DFT results

According to r2SCAN+rVV10, the short-circuited MoSi₂/o-HfO₂/MoSi₂ heterostructure (polar Pca2_1 phase, Si-terminated electrodes, all layers (001)-oriented) (8 cation planes thick, tetragonal MoSi2 strained to fit the film, abrupt single-domain model, polarization counted from cubic fluorite, polarized from bottom to top, with one O moved from the film's outermost layer into the electrode at the top interface, one per 52 Å², neutral cell) (remark: not checked against measurements) has a distance from the emptied site to the nearest O (after relaxation) of 1.89 Å, a distance from the emptied site to the nearest Hf (after relaxation) of 1.84 Å, a distance from the moved O to the nearest Si (after relaxation) of 1.80 Å and a distance from the moved O to the nearest Mo (after relaxation) of 2.10 Å.